Calculated properties

1. CaRu2GeAs (I4mm): r2SCAN meta-GGA shear modulus μ 61.5 GPa, elastic modulus 156 GPa, transverse contraction ratio 0.27, calculated density 7.20 g/cm³, modulus of hydrostatic compression 112 GPa, universal elastic anisotropy (A$_U$) 0.38
2. F2 O6 Rb1 (C2/m): r2SCAN+rVV10 E$_f$ -0.67 eV per atom
3. K3 S6 U1 Y2 (C2/m): r2SCAN+rVV10 V/N 26.1 Å³ per atom
4. Ag1 F6 Ta1 (C2/m): HSE06 hybrid DFT calculated smallest direct gap 5.56 eV, calculated fundamental gap including spin–orbit effects 5.30 eV, calculated smallest direct gap including spin–orbit coupling (SOC) 5.36 eV
5. Al4 Ba1 Mn1 (Pmma): r2SCAN meta-GGA zz component of the Ba electric-field-gradient tensor in its principal axis system -3.40 ×10²¹ V/m², electric field gradient asymmetry η at the barium nucleus 0.71, abs(C$_Q$) for Ba 19.4 MHz, Ba NQR frequency ν$_{NQR}$ (highest line) 10.5 MHz, zz component of the Mn electric-field-gradient tensor in its principal axis system 4.54 ×10²¹ V/m², electric field gradient asymmetry η at the manganese nucleus 0.80
6. Ba3 Ga2 O8 Ti1 (P-3m1): r2SCAN meta-GGA electron band mass 4.30 m0
7. CsTl4Cl5 (Immm): r2SCAN+rVV10 energy separation between the two highest valence bands 0.23 eV
8. Au1 Ca1 Cu1 (C2/m): r2SCAN meta-GGA D(E$_F$) with spin-orbit interaction 0.34 per eV per atom
9. Co9 Ti2 Y1 (R-3m): r2SCAN meta-GGA ρλ along the worst axis 17.0 ×10⁻¹⁶ Ω m², current spin polarization 64 %
10. B1 H6 Rb3 (Cmc2$_1$): r2SCAN shifted to the HSE06 gap RI (long-wavelength limit) 1.56, ion-clamped dielectric constant 2.43, real part of the complex refractive index at 589 nm 1.59, long-wavelength birefringence 0.008, refractive-index anisotropy at 589 nm 0.012, Abbe no. 23
11. Ru6 Sn1 Ta5 (P2/m): r2SCAN meta-GGA 5p-projected electron count per Sn site in the occupied bands 2.8, DOS-weighted average of E − E$_F$ over occupied Sn 5p states -4.56 eV
12. Cu1 Pt2 Si2 Sr1 (P-3m1): r2SCAN meta-GGA abs(C$_Q$) for Cu 11.3 MHz, Cu NQR frequency ν$_{NQR}$ (highest line) 5.67 MHz, zz component of the Si electric-field-gradient tensor in its principal axis system 2.93 ×10²¹ V/m², electric field gradient asymmetry η at the silicon nucleus 0.00